When a near-interface Si dangling-bond defect backed by one Si and two O in SiO₂ on Si(001) (model 2) (0.9 Å into the amorphous SiO2 from interface 1, total charge 0, reaction: Si-H + NH3 → Si-NH2 + H2) is calculated with HISS (remark: one path at one site in one model; not checked against measurements), the relative energy of the initial configuration (zero: neutral passivated defect alone + gaseous NH₃) is -0.05 eV, the TS energy vs. isolated neutral passivated site + NH₃(g) is 1.42 eV and the energy of the final configuration relative to an isolated uncharged passivated centre and one NH₃ molecule in vacuum is 0.44 eV.